{"compound": "ordered In0.25Ga0.75Te", "space_group": "P3m1", "system": "(0001) plane strained biaxially by +1.6%", "method": "PBE+D3(BJ)", "ΔE vs. the undeformed cell [meV per atom]": 3.350, "average in-plane normal stress (+ tensile, − compressive) [GPa]": 1.033}
{"compound": "Sr3CuFe2O6", "space_group": "P4/mmm", "system": "+0.75% uniaxial strain parallel to [100]", "method": "MACE-MPA-0 (machine-learned potential)", "ΔE vs. the undeformed cell [meV per atom]": 0.345, "longitudinal stress in uniaxial tension (+) or compression (−) [GPa]": 1.036}
{"compound": "ordered Mg0.5Cd0.5Te", "space_group": "I-42d", "system": "+1% uniaxial strain parallel to [001]", "method": "PBE0", "remark": "doubtful: it includes the strain energy of another functional's geometry", "ΔE vs. the undeformed cell [meV per atom]": 0.007}
{"compound": "GaSb (gallium antimonide)", "system": "+1.5% uniaxial strain parallel to [111]", "method": "rev-vdW-DF2", "ΔE vs. the undeformed cell [meV per atom]": 1.846, "longitudinal stress in uniaxial tension (+) or compression (−) [GPa]": 1.224}
{"compound": "ordered W0.25Mo0.75S2", "space_group": "Imm2", "system": "(010) plane strained biaxially by -1%", "method": "PET-OMat-S+D3(BJ) (machine-learned potential)", "ΔE vs. the undeformed cell [meV per atom]": 2.865, "average in-plane normal stress (+ tensile, − compressive) [GPa]": -2.689}
{"compound": "MoN (molybdenum mononitride)", "space_group": "P6_3/mmc", "system": "+0.8% uniaxial strain parallel to [0001]", "method": "MACE-MPA-0 (machine-learned potential)", "ΔE vs. the undeformed cell [meV per atom]": 1.444, "longitudinal stress in uniaxial tension (+) or compression (−) [GPa]": 5.792}
{"compound": "WMoS2Se2", "space_group": "Pm", "system": "(001) plane strained biaxially by +2%", "method": "HSE06", "remark": "doubtful: it includes the strain energy of another functional's geometry", "ΔE vs. the undeformed cell [meV per atom]": 10.06}
{"compound": "Cs2SnI6", "space_group": "Fm-3m", "system": "-0.5% biaxial strain in the (110) plane", "method": "PBE", "ΔE vs. the undeformed cell [meV per atom]": 0.104, "average in-plane normal stress (+ tensile, − compressive) [GPa]": -0.069}